Calculated properties

amorphous InGaZnO4, In atom (with a share of the trapped electrons; neighbours O at 2.09, 2.18, 2.28 and 2.44 Å; nearest metal Zn at 2.54 Å; 4.86 Å from the defect) at an O vacancy holding one H (charge -1; as H on metal; the missing O was bonded to 1 Ga and 3 Zn; nearest metals Zn at 1.8 Å, Zn at 1.9 Å, Zn at 2.0 Å, Ga at 3.0 Å and In at 3.3 Å) | DFT (r2SCAN) (remark: such values missed their lab check, which had only other elements; a learned potential made the glass; it may ionize in a larger cell; metals trap two of the electrons, and in HSE06 such forms are almost never as stable as charge +1) | quadrupole coupling C_Q of ¹¹⁵In -295 MHz | field-gradient asymmetry η 0.81